r²SCAN predicts that CaZrIr2 (P4/mmm, no. 123) (under biaxial strain of -3% in the (001) plane) has a calculated band gap of 0.00 eV.
r²SCAN gives Zr4NiSn (I422, no. 97) a volume of 20.7 Å³ per atom.
PBEsol+SOC gives Ti2CuAl3 (R-3m, no. 166) (under biaxial strain of +1.5% in the (11-20) plane) a calculated band gap of 0.00 eV.
GGA-PBEsol gives Mg3Lu (Fm-3m, no. 225) a density of states within about 0.2 eV of the Fermi level of 0.453 states/eV per atom and a mean Fermi velocity of 7.364 10⁵ m/s.
optB88-vdW predicts that TiPdGe (P-62m, no. 189) has a density of states within about 0.2 eV of the Fermi level of 0.555 states/eV per atom.
PET-OMat-S+D3(BJ) (machine-learned potential) predicts that ZrTiS4Br4 (C2, no. 5) has a formation energy of -1.30 eV per atom.
LDA predicts that Sc3GaO (Pm-3m, no. 221) (using the Sc3AlO cell parameters) has a calculated band gap of 0.00 eV.
HISS predicts that Ag2PbTe3 (Imm2, no. 44) has a calculated band gap of 0.00 eV.
QSGW predicts that rocksalt calcium monotelluride (1.5 GPa) has a calculated smallest direct gap of 4.484 eV.
r²SCAN gives ZrNbC2 (R3m, no. 160) a lowest optical phonon at the zone centre (negative if imaginary) of 150.0 cm⁻¹.
GGA-PBEsol gives Cd4S2SeTe (I-4, no. 82) an elastic constant C13 of 47.13 GPa, an elastic constant C33 of 64.84 GPa, an elastic constant C44 of 23.39 GPa, a Poisson's ratio (Hill average) of 0.363, a longitudinal speed of sound in a polycrystal of 3.712 km/s and a transverse speed of sound in a polycrystal of 1.719 km/s.
GGA-PBEsol gives Mo2Ru4AgAl (R-3m, no. 166) (using the Mo2Ru4CuAl cell parameters) a resistivity from phonons at 300 K (in the basal plane) of 57.71 μΩ cm, a resistivity from phonons at 300 K (along c) of 39.17 μΩ cm, an electron-phonon coupling constant λ of 0.335 and an electrons' mean free path at 300 K of 7.217 nm.